{"formula": "the reaction TiCl4(g) + Si2Cl6(g) + 5 H2(g) → TiSi2(s) + 10 HCl(g)", "xc": "ωB97M(2) with measured sublimation enthalpies and rev-vdW-DF2's formation energy of the solid", "remark": "the same calculation in ωB97M-V missed its lab check", "enthalpy change of the reaction at 298 K [eV]": 6.60}
{"formula": "reaction 3 Mo(PF3)6(g) + SiH4(g) → Mo3Si(s) + 18 PF3(g) + 2 H2(g)", "xc": "ωB97M-V with measured sublimation enthalpies and rev-vdW-DF2's formation energy of the solid", "remark": "this method missed its lab check", "enthalpy change of the reaction at 298 K [eV]": 5.27}
{"formula": "reaction Ir(C2H4)2Cp(g) + 49/2 H2O2(g) → Ir(s) + 9 CO2(g) + 31 H2O(g)", "xc": "ωB97M-V with measured sublimation enthalpies", "remark": "this method missed its lab check", "enthalpy change of the reaction at 298 K [eV]": -81.18}
{"formula": "the reaction 4 Ti(CH3)Cl3(g) + 5/2 [AlH(CH3)2]2(g) → TiAl2(s) + 3 TiCl4(g) + 3 Al(CH3)3(g) + 5 CH4(g)", "xc": "ωB97M-V with measured sublimation enthalpies and rev-vdW-DF2's formation energy of the solid", "remark": "this method missed its lab check", "enthalpy change of the reaction at 298 K [eV]": -2.87}
{"formula": "reaction Ru(Me-amd)2(CO)2(g) + 2 BH3(g) → Ru(s) + 2 BH2N(C(CH3)(NCH3))(CH3)(g) + 2 CO(g) + H2(g)", "case": "Me-amd: N,N'-dimethylacetamidinate", "xc": "ωB97M(2) with measured sublimation enthalpies", "remark": "the same calculation in ωB97M-V missed its lab check", "enthalpy change of the reaction at 298 K [eV]": -1.59}
{"formula": "the reaction Pt(CH3)2(cod)(g) + 1/3 Si3H8(g) → PtSi(s) + 5 C2H2(g) + 16/3 H2(g)", "case": "cod: 1,5-cyclooctadiene", "xc": "ωB97M(2) with measured sublimation enthalpies and rev-vdW-DF2's formation energy of the solid", "remark": "the same calculation in ωB97M-V missed its lab check", "enthalpy change of the reaction at 298 K [eV]": 9.44}
{"formula": "the reaction Rh(cod)Cp(g) + 69/2 H2O2(g) → Rh(s) + 13 CO2(g) + 43 H2O(g)", "case": "cod: 1,5-cyclooctadiene", "xc": "ωB97M(2) with measured sublimation enthalpies", "remark": "the same calculation in ωB97M-V missed its lab check", "enthalpy change of the reaction at 298 K [eV]": -114.35}
{"formula": "reaction Rh(Me-amd)(CO)2(g) + 2 SiH2I2(g) → RhSi(s) + SiI4(g) + CH3CHNCH3(g) + HCN(g) + 2 CO(g) + 5/2 H2(g)", "case": "Me-amd: N,N'-dimethylacetamidinate", "xc": "CCSD(T) with measured sublimation enthalpies and rev-vdW-DF2's formation energy of the solid", "enthalpy change of the reaction at 298 K [eV]": -0.13}
{"formula": "reaction Ta((CH3)3CN)(N(CH3)2)3(g) + 4 SiH3Cl(g) → TaSi2(s) + CH3C(CH2)CH3(g) + 2 CH3NCH2(g) + 2 SiCl2(g) + 2 HCN(g) + 19/2 H2(g)", "xc": "ωB97M(2) with measured sublimation enthalpies and rev-vdW-DF2's formation energy of the solid", "remark": "the same calculation in ωB97M-V missed its lab check", "enthalpy change of the reaction at 298 K [eV]": 8.46}
{"formula": "reaction 4 Al(CH3)3(g) + RhCl3(g) → RhAl(s) + 3 Al(CH3)2Cl(g) + 6 CH3(g)", "xc": "CCSD(T) with measured sublimation enthalpies and rev-vdW-DF2's formation energy of the solid", "enthalpy change of the reaction at 298 K [eV]": 0.83}
{"formula": "reaction ScCp3(g) + 3 Al(C2H5)3(g) → Al3Sc(s) + 3 CpH(g) + 9 C2H4(g) + 3 H2(g)", "xc": "ωB97M-V with measured sublimation enthalpies and rev-vdW-DF2's formation energy of the solid", "remark": "this method missed its lab check", "enthalpy change of the reaction at 298 K [eV]": 9.07}
{"formula": "the reaction TiBr4(g) + 13/2 [Al(CH3)2Cl]2(g) + 13/2 H2(g) → Al3Ti(s) + 26/3 Al(CH3)3(g) + 4/3 AlBr3(g) + 13 HCl(g)", "xc": "ωB97M(2) with measured sublimation enthalpies and rev-vdW-DF2's formation energy of the solid", "remark": "the same calculation in ωB97M-V missed its lab check", "enthalpy change of the reaction at 298 K [eV]": 23.00}
{"formula": "reaction Mo((CH3)3CN)2(N(CH3)2)2(g) + 2 SiH4(g) → MoSi2(s) + 2 CH3C(CH2)CH3(g) + 2 CH3NCH2(g) + 3 H2(g) + 2 NH3(g)", "xc": "ωB97M-V with measured sublimation enthalpies and rev-vdW-DF2's formation energy of the solid", "remark": "this method missed its lab check", "enthalpy change of the reaction at 298 K [eV]": -1.23}
{"formula": "reaction MoH2(EtCp)2(g) + 2 (CH3)3CNH2(g) → Mo(s) + 2 CH3CN(g) + 9 C2H4(g)", "xc": "ωB97M-V with measured sublimation enthalpies", "remark": "this method missed its lab check", "enthalpy change of the reaction at 298 K [eV]": 7.38}
{"formula": "the reaction Ni(iPr-dad)2(g) + 4 SiH3Cl(g) → NiSi2(s) + iPr-dad(g) + CH3CHCH2(g) + CH2CCH2(g) + 2 SiCl2(g) + 2 HCN(g) + 8 H2(g)", "case": "iPr-dad: 1,4-diisopropyl-1,4-diazabutadiene", "xc": "ωB97M-V with measured sublimation enthalpies and rev-vdW-DF2's formation energy of the solid", "remark": "this method missed its lab check", "enthalpy change of the reaction at 298 K [eV]": 6.37}
{"formula": "reaction 3 Ir(CH2CHCH2)3(g) + 5 SiH3CH3(g) → Ir3Si5(s) + 9 CH3CHCH2(g) + 5/2 C2H4(g) + 11/2 H2(g)", "xc": "CCSD(T) with measured sublimation enthalpies and rev-vdW-DF2's formation energy of the solid", "enthalpy change of the reaction at 298 K [eV]": -7.31}